| Compound | Space group | System | Functional | Remark | Result |
|---|---|---|---|---|---|
| ZrCo₃Si₂ | C2/m, monoclinic | Va_Si⁰ center (7-fold site), cell size N_atoms = 36 | PBEsol | - | density of states within about 0.4 eV of the Fermi level 0.822 states/eV per atom; spin polarisation near the Fermi level -4.60 %; net spin moment of the cell 1.714 μB; largest spin moment on one atom 0.687 μB |
| BaAu4In6 | P-6m2 | - | LDA | doubtful | density of states within about 0.4 eV of the Fermi level 0.391 states/eV per atom |
| HfFe₂B₂ | I4/mmm, tetragonal | Va_B⁰ center, cell size N_atoms = 40 | r²SCAN | - | density of states within about 0.4 eV of the Fermi level 0.399 states/eV per atom; spin polarisation near the Fermi level 0.44 %; net spin moment of the cell 1.696 μB; largest spin moment on one atom 2.184 μB |
| NiOsAl₄B₄ | P4/m, tetragonal | - | PBEsol | - | density of states within about 0.4 eV of the Fermi level 0.230 states/eV per atom; energy of mixing from NiAl2B2 and OsAl2B2 in the P4/mbm structure -2.594 meV/atom |
| SrAu₁₁Cu | P1̄, triclinic | Va_Au⁰ center (next to 9 Au and 1 Cu), cell size N_atoms = 26 | r²SCAN | doubtful | density of states within about 0.4 eV of the Fermi level 0.252 states/eV per atom |
| PtNi₂Al₃ | P4/mmm, tetragonal | - | r²SCAN | - | density of states within about 0.4 eV of the Fermi level 0.387 states/eV per atom |
| V₆RhGa | Pm3̄, cubic | Va_Ga⁰ center, cell size N_atoms = 32 | r2SCAN+SOC | - | density of states within about 0.4 eV of the Fermi level 1.036 states/eV per atom |
| Ni₂Cu₇ | P3̄1m, trigonal | Va_Ni⁰ center, cell size N_atoms = 27 | r2SCAN+rVV10 | - | density of states within about 0.4 eV of the Fermi level 0.510 states/eV per atom |
| ScTiNi | Pnma, orthorhombic | - | PBEsol | - | density of states within about 0.4 eV of the Fermi level 0.862 states/eV per atom |
| SrMg₄Ga₂ | Cmmm, orthorhombic | - | AM05 | - | density of states within about 0.4 eV of the Fermi level 0.415 states/eV per atom |
| Sr6Au9Ag3Al10Cd2 | P2 | far pair | PBEsol | - | density of states within about 0.4 eV of the Fermi level 0.470 states/eV per atom |
| HfZrV₂C₃N | P2/m, monoclinic | - | r2SCAN+SOC | doubtful: the cells may differ in a second way, such as a distortion that only some of them made, so their differences needn't come from the stated change | density of states within about 0.4 eV of the Fermi level 0.393 states/eV per atom |
| CoNi₂InSb | P6̄m2, hexagonal | Inᵢ⁰ center, cell size N_atoms = 30 | PBEsol | - | density of states within about 0.4 eV of the Fermi level 0.781 states/eV per atom |
| Sr₂Rh₄AgSn₃ | P4̄m2, tetragonal | - | rev-vdW-DF2 | - | density of states within about 0.4 eV of the Fermi level 0.506 states/eV per atom |
| TiTaC2 | I41/amd | - | optB88-vdW | - | density of states within about 0.4 eV of the Fermi level 0.291 states/eV per atom |
| Hf₄IrAs | P4/mcc, tetragonal | P_As center, substituted fraction x = 1/4 | PBEsol | - | density of states within about 0.4 eV of the Fermi level 0.823 states/eV per atom |
| B2 RuAl | Pm-3m | Sc substituting for Ru, 1 in 16 | HSE06 | - | density of states within about 0.4 eV of the Fermi level 0.505 states/eV per atom |
| Nb4WSe10 | Cm | neutral Se vacancy (site 6 of 10), 45-atom cell | rev-vdW-DF2 | - | density of states within about 0.4 eV of the Fermi level 0.605 states/eV per atom |
| TaW₃S₇Te | P1, triclinic | Va_S⁰ center (site 5 of 7), cell size N_atoms = 24 | vdW-DF3-opt2 | - | density of states within about 0.4 eV of the Fermi level 0.302 states/eV per atom |
| CsCl-type RhIn | - | Zr_In center, 12.5% Zr-doped | r²SCAN | - | density of states within about 0.4 eV of the Fermi level 0.487 states/eV per atom |
| Hf₂ZrSnSe₈ | P2/m, monoclinic | Sn_Hf⁰ center (site 2 of 2), cell size N_atoms = 24 | optB88-vdW | - | density of states within about 0.4 eV of the Fermi level 0.311 states/eV per atom |
| Ni6In2C | P4/mmm | neutral N interstitial, 36-atom cell | vdW-DF-cx | doubtful: the cell's symmetry or starting geometry may have kept it from a lower structure | density of states within about 0.4 eV of the Fermi level 0.642 states/eV per atom |
| Ta2Mo2S3Se5 | P3m1 | neutral S-on-Se antisite (site 1 of 5), 48-atom cell | HSE06 | - | density of states within about 0.4 eV of the Fermi level 0.305 states/eV per atom |
| WSe3 | Cmcm | - | r2SCAN+rVV10 | - | density of states within about 0.4 eV of the Fermi level 0.413 states/eV per atom; shear modulus (Hill average) 26.69 GPa; Young's modulus (Hill average) 65.20 GPa; Poisson's ratio (Hill average) 0.222 |